DFT results

- O vacancy with added 2 H near the interface of Al-doped HfO2/SiO2 on Si(001), 0.5 Å into the amorphous SiO2 from interface 2, the first interface of SiO2 with HfO2: HSE06 (remark: one site in one model; includes a wider rearrangement of the stack; not checked against measurements) binding energy (positive if bound) relative to 2 separate atoms of interstitial H 2.4 Å into the amorphous SiO2 (Fermi level at mid-gap of Si) -0.64 eV, binding energy (positive if bound) relative to 2 separate atoms of interstitial H 2.4 Å into the amorphous SiO2 (Fermi level at the CBM of Si) -1.77 eV